Calculations on Ni$_3$Ir (R-3m, rhombohedral) with r2SCAN yield a states at Fermi level with spin-orbit coupling of 1.23 per eV per atom and a cohesive energy with spin-orbit coupling of 4.97 eV/atom.
With r2SCAN, we obtain for La$_{10}$In$_3$Te$_3$ (P-62m, hexagonal) a states at Fermi level with spin-orbit coupling of 0.82 per eV per atom.